Computed values

ordered Cd0.2Mg0.8S (Cm, No. 8), point defect V_Mg (q = 0) (site 2 of 4), supercell of 30 atoms
functional: PBEsol
total spin moment ms of the cell: 1.957 μ_B
highest spin magnetic moment among all atomic sites: 0.263 μ_B

stishovite (SiO2), point defect N_O, 1/16 substitution
functional: PBEsol
total spin moment ms of the cell: 1 μ_B
highest spin magnetic moment among all atomic sites: 0.526 μ_B

half-Heusler LiMgBi, point defect V_Bi (q = 0), supercell of 24 atoms
functional: PBEsol
remark: doubtful
total spin moment ms of the cell: 0.105 μ_B
highest spin magnetic moment among all atomic sites: 0.005 μ_B

β-Si3N4, point defect V_N (q = 0) (site 2 of 2), supercell of 28 atoms
functional: PBEsol
remark: doubtful
total spin moment ms of the cell: 0.305 μ_B
highest spin magnetic moment among all atomic sites: 0.042 μ_B

Bi2Sb2S3Te3, point defect Cl_S (next to 3 Sb) in a sheet, 1/6 substitution
functional: HSE06
remark: doubtful
total spin moment ms of the cell: 0.000 μ_B
highest spin magnetic moment among all atomic sites: 0.000 μ_B

GaAl7P8 (R3m), neutral P vacancy (site 8 of 8), 48-atom cell
functional: RPBE+D3
remark: doubtful
total spin moment ms of the cell: 1 μ_B

Ba2TiSnO6 (Fm-3m, No. 225), point defect Sb_Sn, 1/4 substitution
functional: PBE
remark: doubtful
total spin moment ms of the cell: 0.406 μ_B
highest spin magnetic moment among all atomic sites: 0.102 μ_B

Mg2PCl (P-6m2, No. 187), point defect S_Cl, 1/8 substitution
functional: r2SCAN
total spin moment ms of the cell: 1 μ_B
highest spin magnetic moment among all atomic sites: 0.064 μ_B

BN (P-6m2, No. 187), point defect V_N (q = 0) (site 2 of 2), supercell of 48 atoms
functional: rev-vdW-DF2
remark: doubtful: the moment doesn't fit the electron count, so bands are partly filled on this k-mesh
total spin moment ms of the cell: 0.777 μ_B
highest spin magnetic moment among all atomic sites: 0.076 μ_B

Mg4ZnO5 (R-3m), neutral Zn vacancy, 40-atom cell
functional: mBJ
total spin moment ms of the cell: 2 μ_B
highest spin magnetic moment among all atomic sites: 0.268 μ_B

zuktamrurite (FeP2), point defect P_Fe (q = 0), supercell of 24 atoms
functional: PBE
total spin moment ms of the cell: 0.970 μ_B
highest spin magnetic moment among all atomic sites: 0.475 μ_B

ordered GaTe0.5Se0.5 (P63mc, No. 186), point defect As_Se, 1/8 substitution
functional: r2SCAN
remark: doubtful: the moment doesn't fit the electron count, so bands are partly filled on this k-mesh
total spin moment ms of the cell: 0.556 μ_B
highest spin magnetic moment among all atomic sites: 0.064 μ_B